First-principles data

Formula & Space group & Functional & Remark & Result \\
\hline
CsIO$_4$ & No. 216 & PBEsol & - & G$_H$ 3.99 GPa; Hill-averaged Young's modulus 10.53 GPa; c$_{11}$ 15.80 GPa; c$_{12}$ 6.75 GPa; c$_{44}$ 3.67 GPa \\
Al$_2$GeHf$_4$Si$_3$ & No. 8 & PET-OMAD-S (machine-learned potential) & - & G$_H$ 72.46 GPa; Hill-averaged Young's modulus 183.3 GPa; maximum zone-centre phonon frequency ω$_{max}$ of the modelled cell 440.5 cm⁻¹; ΔH$_{mix}$ relative to Hf$_2$AlSi$_2$ (Immm) and Hf$_2$AlGe$_2$ (Immm) 3.259 meV per atom; polycrystalline Poisson's ratio ν (Hill average) 0.265; speed of sound (longitudinal, polycrystalline) 4.956 km/s \\
La$_4$O$_4$STe & No. 65 & SevenNet-0 (machine-learned potential) & - & G$_H$ 19.44 GPa; Hill-averaged Young's modulus 53.35 GPa; polycrystalline Poisson's ratio ν (Hill average) 0.372; speed of sound (longitudinal, polycrystalline) 3.967 km/s; S-wave velocity of the polycrystalline material 1.790 km/s; Debye temperature derived from elastic moduli 216.7 K \\
GeS$_2$SeSn$_2$ & No. 8 & PET-MAD-S 1.6 (machine-learned potential) & doubtful: it relaxed to a cell whose proportions differ from the given one's by over 8% & G$_H$ 15.24 GPa; Hill-averaged Young's modulus 38.73 GPa; maximum zone-centre phonon frequency ω$_{max}$ of the modelled cell 252.5 cm⁻¹; polycrystalline Poisson's ratio ν (Hill average) 0.271; speed of sound (longitudinal, polycrystalline) 3.125 km/s; S-wave velocity of the polycrystalline material 1.753 km/s \\
Al$_2$CdGa$_2$O$_8$Zn & No. 12 & MACE-MPA-0 (machine-learned potential) & - & G$_H$ 75.53 GPa; Hill-averaged Young's modulus 198.5 GPa; maximum zone-centre phonon frequency ω$_{max}$ of the modelled cell 687.6 cm⁻¹; ΔH$_{mix}$ relative to ZnCdGa$_4$O$_8$ (C2/m) and ZnCdAl$_4$O$_8$ (C2/m) 11.58 meV per atom; polycrystalline Poisson's ratio ν (Hill average) 0.314; speed of sound (longitudinal, polycrystalline) 7.143 km/s \\
B2 ScIr & Pm-3m & PBEsol & - & G$_H$ 50.04 GPa; Hill-averaged Young's modulus 137.7 GPa; c$_{11}$ 210.7 GPa; c$_{12}$ 170.9 GPa; c$_{44}$ 91.12 GPa; polycrystalline Poisson's ratio ν (Hill average) 0.375 \\
Au$_3$Cs$_3$P$_2$ & No. 166 & PET-OMat-S (machine-learned potential) & - & G$_H$ 4.24 GPa; Hill-averaged Young's modulus 11.84 GPa; c$_{11}$ 24.32 GPa; c$_{12}$ 13.69 GPa; c$_{13}$ 13.30 GPa; c$_{33}$ 48.29 GPa \\
In$_2$N$_5$Sc$_3$ & No. 139 & PET-OMAD-S (machine-learned potential) & - & G$_H$ 119.8 GPa; Hill-averaged Young's modulus 296.1 GPa; c$_{11}$ 376.2 GPa; c$_{12}$ 75.65 GPa; c$_{13}$ 118.4 GPa; c$_{33}$ 303.7 GPa \\